Simulation summary

r²SCAN on HSE06 geometries gives cobalt substituting for gallium in GaN (charge 0, spin 2, about Cs symmetry, nucleus: Ga with 4 N at 1.94 to 1.96 Å, 3.18 Å from the atom with the most spin, mean of 2 alike) a ⁶⁹Ga quadrupole coupling constant of 3.28 MHz and a site spin magnetisation (Voronoi-cell integration) of 0.007 electrons.
PBE0-D3(BJ) predicts that the gas-phase reaction Fe(triaz)3 → Fe(triaz)2 + triaz (triaz: 1,3-diisopropyltriazenido) (remark: not checked against measurements; the functionals disagree widely; a ground state's spin is unsure) has a reaction enthalpy for bond cleavage at 298 K of 157.2 kJ mol⁻¹ and a ΔrS(298 K, 1 bar) of 309 J/(mol K).
r²SCAN+rVV10 predicts that tetragonal (P42/nmc) HfO2 with Sc on 6.25% of the cation sites and Nb on 6.25% of the cation sites (stress-free, one quasi-random Hf28Sc2Nb2O64 cell) (remark: not checked against measurements; the tetragonal cell is distorted, and is tetragonal only on average; the cell is held, and may deform if free) has a ⟨ε$_∞$⟩ of 4.83.
LAK on r²SCAN geometries gives an H atom (neighbours In at 1.81 Å (which has 4 O), Zn at 1.85 Å (4 O); nearest O at 2.48 and 2.63 Å) at an O vacancy holding two H (charge 0; as two H on metals; the missing O was bonded to 3 Ga; nearest metals Ga at 1.6 Å, Ga at 2.1 Å, Ga at 2.8 Å, Ga at 2.9 Å and Zn at 3.3 Å) in amorphous phase of InGaZnO$_4$ (3 K/ps quench) (remark: such values missed their lab check, which had only other elements; a learned potential made the glass; includes a lasting rearrangement of the glass) a NQCC C_Q for ²H of 0.067 MHz and an asymmetry η$_Q$ of the quadrupole coupling tensor of 0.03.
ωB97X-D3(BJ) gives gaseous CdI2⁻ (doublet, anion of: cadmium diiodide) a zero-point energy E$_{ZP}$ of 0.021 eV.
r²SCAN+rVV10 gives the reaction Si-C + NH3 → Si-NH2 + H-C of one molecule with one Si-C bond in organosilicate glass (SiCOH) with CH2 as a quarter of its bridges (modelled as Si32C16O48H32) (at one 1.88 Å bond picked for a low transition state, with the attacked Si bonded to 1 O and 3 C, and the leaving C to 2 H and 2 Si at angles of 103°, 112° and 120° to the bond, with the molecule beside it, before it reacts) (remark: the glass is a bond-switching model) an atoms-in-molecules (AIM) charge on the Si undergoing attack of 2.95 e, an atoms-in-molecules (AIM) net charge of the leaving carbon of -1.33 e, a Bader charge of the nitrogen from the molecule of -1.39 e and a QTAIM charge of the transferred H atom of 0.47 e.
r²SCAN+rVV10 predicts that the reaction HBr(g) → Br(surface) + 1/2 H2(g) on initially clean Ge(100)-p(2×2) with buckled dimers after adsorption of 6.3 Br atoms per nm² (1.28 nm² cell) (remark: this method missed its lab check on metals) has a mean energy of reaction for building up this coverage from zero of -1.47 eV.
RPBE + defect scattering theory gives interstitial C in Al6Re (Cmcm) (remark: not checked against measurements; only the initial slope, as a whole at.% may add far less; a host atom left its site as it relaxed) an average residual resistivity per at.% over crystal directions, dilute limit of 104 μΩ cm per at.%.